At the r2SCAN level, an O atom (bonded to 2 Ga and 1 Zn; 2.85 Å from the defect) at interstitial H (charge -1; as a hydroxyl; nearest metals Zn at 2.4 Å, Ga at 2.4 Å, Zn at 2.5 Å, Zn at 2.6 Å and Ga at 2.6 Å) in amorphous 1:3:6 indium-gallium-zinc oxide (remark: not checked against measurements; a learned potential made the glass; metals trap two of the electrons, and in HSE06 such forms are almost never as stable as charge +1; includes a lasting rearrangement of the glass; without the cell's charged background, about 0.2 eV higher per unit of positive charge; with the core hole its sign may differ) shows an initial-state ΔBE(O 1s) vs. the O mean in the defect-free film of -0.24 eV and an initial-state O 1s core-level shift (CLS) from the same atom's binding energy in the pristine structure of -0.08 eV.
At the r2SCAN+rVV10 level, the band of the Si-O stretch of OH bonded to Si (mixed with the motion of the slab's own bonds; the higher in wavenumber of 2 such; one mode per cell) at the reacting site before the step O-HfI3* + H2O → O-HfI2(OH)* + HI (earlier: HfI4 binds at O-H and loses I as HI) on (101) surface of α-cristobalite SiO2 with 4.9 Q³ silanols/nm² (lateral cell size 1.6 nm²) (remark: such values missed their lab check in r2SCAN+rVV10) shows a ν̃_harm of 987 cm^-1 and a harmonic frequency ω of the deuterated analog (D for H) of 961 cm^-1.
At the PBEsol level, randomly placed Pd atoms on Ir sites in Ir (Fm-3m) (12.0 per 100 lattice sites) shows a typical Pd–Pd nearest-neighbor distance of 2.72 angstrom, a typical distance d(Pd–Ir) to the closest Ir atom of 2.71 angstrom and a typical Ir–Ir nearest-neighbor distance of 2.68 angstrom.
At the HSE06-D3(BJ) level, the band of the antisymmetric N-C stretch of CH3 bonded to N (the highest in wavenumber of 3 such; one mode per cell) at the reacting site after the step Hf(NMe2)4 → Hf(NMe2)3* + NMe2* on bare AlN(10-10) (0.9 nm² cell) (remark: the product may have lower forms) shows a d_avg of the bonds involved in the stretching mode of 1.437 angstrom.
According to r2SCAN on HSE06 geometries, the Be-Al pair (Be_Ga–Al_Ga) in hexagonal GaN (charge 0, spin 1/2, about Cs symmetry, nucleus: Ga with 4 N at 1.93 to 1.95 Å, 1.94 Å from the atom with the most spin, mean of 2 alike) (remark: the isotropic part lacks core polarization; in a test radical the isotropic part was over 25% off the all-electron value) has an isotropic hf interaction constant a of ⁶⁹Ga of -96.4 MHz and an anisotropic part (A∥ − a_iso)/2 of the ⁶⁹Ga hyperfine interaction of -0.32 MHz.
According to ωB97M-V/C-PCM//B3LYP-D4, the aqueous oxidation of the In-As bond of In(OH)2(H2O)-AsH2 (a cluster model of InAs) by H2O2 (3 further explicit waters, etchant at 1 mol/L, multistep oxidation) (remark: this method missed its lab check; the change with temperature is unreliable; probably too high, as this functional overestimates saddles with a long O-O bond; the metal has fewer neighbors than in many solids, so may react far more easily than its film; the metal may hold too few waters; ωB97M-V's barriers on metals are below measured ones) has a log10 of the reaction rate per bond in 1/s from the Eyring equation at 80 °C with 1 M etchant of -5.2.
At the harmonic transition-state theory on optB88-vdW//rev-vdW-DF2 level, IrCl(CO)3* → Ir(CO)3* + Cl* on Al/Ir-terminated IrAl(110) with 3.9 preadsorbed C2H5 per nm² (simulation cell of 1.02 nm² in the surface plane) (remark: the same calculation in rev-vdW-DF2 missed its lab check on clean surfaces' barriers; the saddle has no imaginary mode on a rigid slab; may be too fast, as any rise to the separated fragments isn't counted) shows a log10 of the forward rate constant in s⁻¹ at 200 °C of 9.5, a log10 of the forward rate constant in s⁻¹ at 300 °C of 10.0 and a log10 of the forward rate constant in s⁻¹ at 400 °C of 10.4.
According to r2SCAN molecular dynamics, one impact of a neutral 25 eV Ar atom on monolayer of WSe2 (incident along the normal, on a line that passes 1.12 Å from Se at the top and 1.16 Å from W 1.7 Å below the top, slab at 0 K, depths below the host's highest atom, negative above it) (remark: one trajectory, not a mean) has an E_kin,proj(t = 1.2 fs) of 25.02 eV, an E_kin,proj(t = 7.1 fs) of 24.93 eV, an E_kin,proj(t = 13 fs) of 24.17 eV, an E_kin,proj(t = 19.2 fs) of 20.52 eV, an E_kin,proj(t = 26.4 fs) of 11.17 eV and an E_kin,proj(t = 39.6 fs) of 3.23 eV.
At the transition-state theory with Eckart tunneling on ωB97M-V//ωB97X-D3(BJ) level, the protonolysis reaction IrCl3 + HN(CH3)2 → Ir(N(CH3)2)Cl2 + HCl in the gas phase (remark: this method missed its lab check on rates; needs a change of spin, so may be far slower; overstated, as the saddle lies below the reactants; the pair may be trapped as a complex; strong spin-orbit coupling is left out) shows a log10 of the reactive fraction of collisions (spin-triplet route, 100 °C, infinite-pressure limit) of -1.7, a log10 of the reactive fraction of collisions (spin-triplet route, 200 °C, infinite-pressure limit) of -2.4, a log10 of the reactive fraction of collisions (spin-triplet route, 300 °C, infinite-pressure limit) of -2.9 and a log10 of the reactive fraction of collisions (spin-triplet route, 400 °C, infinite-pressure limit) of -3.1.
At the r2SCAN+rVV10 level, polar orthorhombic Hf0.5Zr0.5O2 (space group 29) with a cation-site Sn fraction of 6.25% ((001) layer under equibiaxial strain of 0%, one Hf15Zr15Sn2O64 special quasi-random cell, domain-wall-free switching with interchange of spacer and polar sublayers) shows an average anion displacement during polarization switching, measured against the cations of 0.560 angstrom and an effective charge of an anion over its travel of -1.95 e.
At the r2SCAN molecular dynamics level, the recoil ejection of AlCl from the surface of surface obtained by adding 3.6 Cl atoms per nm² to bare Al(111) (kick along the outward normal to the group fragment of 1 Al and 1 Cl as a whole with ligands that it shared with its neighbours, which has 8 Al-Al and 1 Cl-Al bonds to the surface and whose Al lies 3.55 Å below the highest atom, 0.83 nm² cell at 0 K, one trajectory after a recoil of 4.001 eV) shows a ΔPE at 15.56 fs of 0.31 eV, a ΔPE at 31.5 fs of 0.86 eV, a ΔPE at 47.99 fs of 1.38 eV, a ΔPE at 69.96 fs of 2.09 eV, a ΔPE at 93.29 fs of 2.54 eV and a ΔPE at 124.46 fs of 2.84 eV.
At the transition-state theory on rev-vdW-DF2//r2SCAN+rVV10 level, the reaction Ga-N-H* + SiH2Cl2 → Ga-N-SiH2Cl* + HCl (next cycle's ligand exchange; following N-H* + GaMe3 → N-GaMe2* + CH4 and then N-GaMe2* + NH3 → N-GaMe(NH2)* + CH4 and then N-GaMe(NH2)* + NH3 → N-Ga(NH2)2* + CH4; the grafted Ga is bonded to one N and one NH2 of the surface) on β-Si3N4(0001) terminated with 6.0 NH2 and 6.0 NH groups per nm² (periodic cell with a 1.50 nm² cross section) (remark: r2SCAN+rVV10 missed its lab check on barriers; a higher saddle may lie on the way; the products lie above the transition state) shows a base-10 logarithm of the forward reaction rate (s⁻¹ per vacant site) for the gaseous reactant at 1 Torr and 300 °C of 2.9, a base-10 logarithm of the forward reaction rate (s⁻¹ per vacant site) for the gaseous reactant at 1 Torr and 400 °C of 2.7, a lg(k/s⁻¹) for passage over the barrier from the adsorbed state at 100 °C of -0.6, a lg(k/s⁻¹) for passage over the barrier from the adsorbed state at 200 °C of 2.3, a lg(k/s⁻¹) for passage over the barrier from the adsorbed state at 300 °C of 4.3 and a lg(k/s⁻¹) for passage over the barrier from the adsorbed state at 400 °C of 5.6.
At the r2SCAN+rVV10 level, the etch step *YF2 + HF(g) → *YF2-F + H (on 1 O) (HF splitting its H-F bond) on fluorinated (111) surface of bixbyite Y2O3 bearing 3.1 bridging fluorine atoms per square nanometer (periodic slab with a lateral area of 1.94 nm²) (remark: the product has a lower form) shows a change in outward dipole moment per cell from the initial surface to the adsorbed products of -0.37 e Å.
According to HSE06, the O-Al pair (O_i–Al_La) in hexagonal La2O3 (P-3m1) (charge +1, spin 1/2, about C1 symmetry, nucleus: O with 1 O at 1.34 Å and 5 La at 2.69 to 3.00 Å, 1.34 Å from the atom with the most spin) has a p contribution to the site's PAW-sphere spin magnetisation of 0.240 electrons.
According to PBE0-D3(BJ)//ωB97X-D3(BJ), the reaction of Sb(N(CH3)2)3 with BH3 in the gas phase to give SbH(N(CH3)2)2 and BH2N(CH3)2 (remark: not checked against measurements) has a 298 K reaction enthalpy of -157.6 kJ mol⁻¹.
At the HSE06 level, the Cu-N pair (Cu_i–N_O) in monoclinic HfO2 (P21/c) (charge +1, spin 1/2, on the O site with 3 Hf at a mean 2.08 Å, about C1 symmetry, nucleus: Hf with 6 O at 2.05 to 2.23 Å and 1 N at 2.14 Å, 2.9 Å from the atom with the most spin) (remark: hardly checked against measurements for such a metal; the isotropic part lacks core polarization) shows a principal component of A(¹⁷⁷Hf) with the smallest absolute value of -5.54 MHz, a ¹⁷⁷Hf A-tensor eigenvalue of intermediate magnitude of -5.83 MHz and a largest-magnitude principal value of the ¹⁷⁷Hf hyperfine tensor of -6.13 MHz.
According to HSE06 ΔSCF on r2SCAN+rVV10 geometries, a surface Zn atom (bonded to 3 O, and to Br of the adsorbate; level with the adsorbate-free surface's top heavy atom; Zn-O 1.89 to 1.99 Å, Zn-adsorbate Br 2.59 Å) beside reacted HBr (split into Br (on Zn) and H (on O)) on clean wz-ZnO(10-10) surface (adsorption density 0.75 nm⁻²) (remark: its lab check passed, but had no case like this; its calibration, in a metal, may not carry over; other products may be lower) has a Zn 2p3/2 core-level binding energy (CLBE, from the surface's pre-adsorption vacuum level, aligned to one measured peak) of 1026.50 eV.
At the BEEF-vdW on rev-vdW-DF2 geometries level, an ordered monolayer of the amine C4H11N (R-NH2 → RNH2*, R = butyl) on adsorbate-free Ag(111) surface (grafting density 3.97 molecules/nm², 2 per simulation cell) (remark: this kind of calculation missed its lab check; such changes were mostly too negative; not every molecule is bonded to the surface) shows a coating-induced work function change of -1.47 eV.
At the HSE06-D3(BJ)//r2SCAN+rVV10 level, the reaction Ga(C2H5)3* → Ga vacancy + Ga(C2H5)3(g) at a top Ga atom (originally bonded to 5 F) on glassy GaF3 (lateral cell area of 1.39 nm²) (remark: not checked against measurements; a state may be metastable; one site of one small amorphous model) shows an E_des(etch product) of 2.15 eV.
According to r2SCAN-D4//ωB97X-D3(BJ), an intermediate of the gas-phase ligand exchange MgCp2 + AlCl3 → MgCpCl + AlCpCl2 (spin singlet, original and newly formed bonds coexisting) (remark: not checked against measurements) has a relative enthalpy at 298 K (vs. separated reactants) of -116.8 kJ mol⁻¹.
According to r2SCAN+rVV10, a surface Co atom (bonded to 7 Si, and to O and Ru of the adsorbate; 0.7 Å below the adsorbate-free surface's top heavy atom) beside reacted RuO4 (split into O3Ru (on Co and Si) and O (on Co and Si)) on adsorbate-free (111) surface of CoSi2 with Si/Co/Si as its top three atomic layers (adsorption density 0.91 nm⁻²) (remark: other products may be lower) has a Co-Si bond length (min) of 2.27 angstrom, a length of the longest cobalt–silicon bond of 2.58 angstrom, a Co–O bond length to the adsorbate of 2.15 angstrom and a Co–Ru bond length to the adsorbate of 2.59 angstrom.
At the PBEsol (partly with r2SCAN force constants) + T-matrix level, Cr incorporated on the Be sublattice (Cr_Be) in wurtzite BeO (P63mc) (q = -1, 5 unpaired spins) (remark: not checked against measurements; the defect's scattering is probably a little low; a charged defect's resonance can depend on the cell's size; leaves out scattering by the defect's spin or reorientation) shows a ν_res, lowest resonant scattering frequency of phonons, sharp or broad, from phase shifts of 3.9 THz.
At the r2SCAN + Kubo-Greenwood on PBEsol geometries level, randomly distributed Ag_W substitutional defects in W (Im-3m) (c = 6.0/100 per lattice site, no phonons, direction-averaged) (remark: spin-orbit coupling, which is left out, would probably raise it) shows a residual resistivity ρ0 of 44.5 μΩ-cm and a ratio of residual resistivity ρ0 to defect content of 7.4 μΩ cm per % of sites.
At the HSE06 ΔSCF on r2SCAN+rVV10 geometries level, an N atom (bonded to 2 C and Hf) of intact adsorbed HfCp(NMe2)3 on monoclinic ZrO2(-111) hydroxylated to 4.5 bridged OH groups/nm² (adsorption density 0.75 nm⁻²) (remark: its lab check passed, but had no case like this; partly dissociated, with a bond stretched by over 18%; at best metastable, as a reacted form is lower; a bond of the surface opens) shows a N 1s core-level binding energy (CLBE, from the surface's pre-adsorption vacuum level, aligned to one measured peak) of 401.89 eV.